[AM05] Ba2Ag, slab cut parallel to the (100) plane, ≈12 Å thick, Ag → Cu substitution at the outermost Ag sites: E_vac − E_F = 1.15 eV